GaAlSi2As2 in P3m1, temperature: 300 by Boltzmann equation in r²SCAN => mean lattice thermal conductivity in r2SCAN at 300 K 46.2 W/(m K), lattice thermal conductivity in its worst direction at 300 K by the Boltzmann equation in r2SCAN 34.24 W/(m K), ratio of the best direction's lattice thermal conductivity to the worst's at 300 K by the Boltzmann equation in r2SCAN 1.52, mean width of the phonons, as a share of their frequency, at 300 K by the Boltzmann equation in r2SCAN 0.33 %, share of the lattice thermal conductivity that is tunnelling between modes at 300 K by the Boltzmann equation in r2SCAN 0.29 %
MgSi5P2 in No. 115, (1 1 2)-oriented surface by r²SCAN+rVV10 => surface energy 1.27 J/m2
α-vanadyl sulfate, temperature: 300 by Boltzmann equation in the hybrid HSE06 => mean width of the phonons, as a share of their frequency, at 300 K by the Boltzmann equation in HSE06 2.73 %, share of the lattice thermal conductivity that is tunnelling between modes at 300 K by the Boltzmann equation in HSE06 5.72 %
KAsS2 in No. 9 by HSE => theoretical least direct gap 2.89 eV
sodium magnesium vanadium oxide (NaMg4V3O12) in No. 122 by HSE => theoretical band gap 4.96 eV
Mn2NH in No. 122 by r²SCAN => volume 10.6 Å³/atom
tetragonal germanium disulfide in No. 122 by r²SCAN+rVV10 => net magnetic moment 0.00 μB/atom
dysprosium iron silicide (DyFeSi3) in No. 107 by r²SCAN (remark: 4f moments left out) => net magnetic moment 0.00 μB/atom
Mo3Sc2GeB2 in No. 121 by r²SCAN => bulk modulus 165 GPa
intermetallic Zn2GaAl3 in No. 63 by r²SCAN, from the Fermi surface => mean plasma frequency 8.37 eV
VW in Cmmm, (131) surface by GGA-PBEsol => surface energy 3.20 J/m2
Ta2SiTe4 in No. 2, temperature: 300 by r²SCAN+rVV10 => lattice thermal conductivity along c at 300 K by the Boltzmann equation in r2SCAN 19.90 W/(m K)